Calculated properties

Within r²SCAN, S on Si's site next to interstitial O in diamond cubic Si (Fd-3m) (charge 0) (remark: such values missed their lab check; one k-point can split like atoms by about 0.3 eV; the frozen core may make Si's shifts 10 to 20% too large) is found to have an initial-state ΔE<sub>B</sub>(Si 2p) w.r.t. perfect crystal (avg. of 2 atoms at r = 4.0 Å from defect center, lower-valued of 2 site types at this r) of -0.21 eV, a silicon 2p initial-state chemical shift in binding energy, referenced to the perfect lattice and averaged over the 2 atoms in the higher-valued of 2 distinct sets lying 4.0 Å from the centre of the defect of -0.07 eV, a ΔE<sub>B</sub>(Si 2p) relative to the perfect crystal (initial state, mean of 2 atoms 4.5 Å from the defect centre) of -0.11 eV and a ΔE<sub>B</sub>(Si 2p) w.r.t. perfect bulk (initial-state approx., 1 atom, 4.6 Å from defect center) of -0.02 eV.
An Os atom occupying a Si lattice site in beta-Si<sub>3</sub>N<sub>4</sub> (P6<sub>3</sub>/m) (in the q = 0 charge state) was studied in r²SCAN (remark: such values missed their lab check; the frozen core may make Si's shifts 10 to 20% too large), where its ΔE<sub>B</sub>(Si 2p) w.r.t. perfect bulk (initial-state approx., 1 atom, 2.8 Å from defect center) equals 0.12 eV, its initial-state ΔE<sub>B</sub>(Si 2p) w.r.t. perfect crystal (avg. of 2 atoms at r = 3.0 Å from defect center, lower-valued of 2 site types at this r) equals -0.28 eV, its silicon 2p initial-state chemical shift in binding energy, referenced to the perfect lattice and averaged over the 2 atoms in the higher-valued of 2 distinct sets lying 3.0 Å from the centre of the defect equals -0.20 eV, its ΔE<sub>B</sub>(Si 2p) w.r.t. perfect bulk (initial-state approx., 1 atom, 3.1 Å from defect center) equals -0.01 eV, its ΔE<sub>B</sub>(Si 2p) relative to the perfect crystal (initial state, mean of 2 atoms 3.3 Å from the defect centre) equals -0.20 eV and its ΔE<sub>B</sub>(Si 2p) relative to the perfect crystal (initial state, mean of 2 atoms 3.6 Å from the defect centre) equals 0.24 eV.
A N atom occupying an O lattice site neighboring the Na interstitial in low quartz (SiO<sub>2</sub>) (in the q = 0 charge state) was studied in r²SCAN (remark: such values missed their lab check; the frozen core may make Si's shifts 10 to 20% too large), where its ΔE<sub>B</sub>(Si 2p) w.r.t. perfect bulk (initial-state approx., 1 atom, 2.0 Å from defect center) equals -1.03 eV, its ΔE<sub>B</sub>(Si 2p) w.r.t. perfect bulk (initial-state approx., 1 atom, 2.3 Å from defect center) equals -1.17 eV, its ΔE<sub>B</sub>(Si 2p) w.r.t. perfect bulk (initial-state approx., 1 atom, 3.2 Å from defect center) equals 0.07 eV and its ΔE<sub>B</sub>(Si 2p) w.r.t. perfect bulk (initial-state approx., 1 atom, 3.5 Å from defect center) equals 0.35 eV.
An O atom occupying a C lattice site neighboring an O atom occupying a C lattice site in 4H-SiC (4H host, defect of charge +2 at the C site having 4 Si atoms between 1.88 and 1.90 Å away) was studied in r²SCAN (remark: such values missed their lab check; the frozen core may make Si's shifts 10 to 20% too large), where its ΔE<sub>B</sub>(Si 2p) w.r.t. perfect bulk (initial-state approx., 1 atom, 2.0 Å from defect center) equals 1.41 eV, its ΔE<sub>B</sub>(Si 2p) w.r.t. perfect bulk (initial-state approx., 1 atom, 2.1 Å from defect center) equals 1.65 eV, its ΔE<sub>B</sub>(Si 2p) w.r.t. perfect bulk (initial-state approx., 1 atom, 2.2 Å from defect center) equals 1.70 eV, its Si 2p binding energy shift from the defect-free crystal in the initial-state approximation, for one atom 2.6 Å from the defect centre (lower value of 2 site types at this distance) equals 1.56 eV, its Si 2p BE shift vs. defect-free bulk in the initial-state approximation (single atom 2.6 Å from the defect centre, higher-valued of 2 environments at this distance) equals 1.66 eV and its ΔE<sub>B</sub>(Si 2p) w.r.t. perfect bulk (initial-state approx., 1 atom, 3.1 Å from defect center) equals 1.58 eV.
Within r²SCAN, a Sb atom occupying a Hf lattice site in HfSiO<sub>4</sub> (I4<sub>1</sub>/amd) (in the q = +1 charge state) (remark: such values missed their lab check; the frozen core may make Si's shifts 10 to 20% too large) is found to have a ΔE<sub>B</sub>(Si 2p) relative to the perfect crystal (initial state, mean of 2 atoms 3.0 Å from the defect centre) of 0.48 eV and a ΔE<sub>B</sub>(Si 2p) relative to the perfect crystal (initial state, mean of 4 atoms 3.6 Å from the defect centre) of 0.52 eV.